At the r2SCAN meta-GGA level, Zr replacing Nb (ZrNb) in TaNb₂MoCo₈ [P-4m2] (1/4 substitution) shows an energy of substitution of -0.26 eV.
According to HSE06 hybrid DFT, Li replacing Na (LiNa) in CsNa₂As [Pmmn] (1/16 substitution) has an energy of substitution of -0.24 eV.
According to r2SCAN meta-GGA, Se replacing As (SeAs) in FrRb₂Ag₃As₂ [R-3m] (1/8 substitution) (remark: doubtful) has an energy of substitution of -0.14 eV.
According to HSE06 hybrid DFT, Ag replacing Cu (AgCu) in stannite-type Cu₂CdGeTe₄ (1/8 substitution) (remark: doubtful: it includes the strain energy of another functional's geometry) has an energy of substitution of 0.20 eV.
According to DFT-LDA, Si replacing As (SiAs) in Pd₃As [P1] (1/8 substitution) (remark: doubtful: it includes the strain energy of another functional's geometry) has an energy of substitution of -1.21 eV.
At the r2SCAN meta-GGA level, As substituting for N in Hf6InN [R-3] (1 in 4) (remark: doubtful) shows an energy of substitution of 3.77 eV.
At the DFT (PBEsol) level, F replacing N (FN) in NbO-type molybdenum mononitride (1/12 substitution) shows an energy of substitution of -2.02 eV.
According to DFT (PBEsol), Sn replacing Bi (SnBi) in KBiO₂ [C2/c] (1/8 substitution) has an energy of substitution of 0.14 eV.
At the HSE06 hybrid DFT level, As replacing S (AsS) (site 1 of 4) in Li₂CoGeS₄ [Pc] (1/16 substitution) shows an energy of substitution of 2.52 eV.
At the DFT-LDA level, Sb replacing Sn (SbSn) in Mg₃CdSn₂O₈ [C2/m] (1/4 substitution) (remark: doubtful: it includes the strain energy of another functional's geometry) shows an energy of substitution of 1.77 eV.
At the OFR2 level, Hg substituting for Al in AlPS3Se [P1] (1 in 6) (remark: doubtful: it includes the strain energy of another functional's geometry) shows an energy of substitution of 3.15 eV.
At the PET-MAD-S 1.6 (machine-learned potential) level, Mg replacing Al (MgAl) in L12 titanium trialuminide [Pm-3m] (1/24 substitution) shows an energy of substitution of 0.65 eV.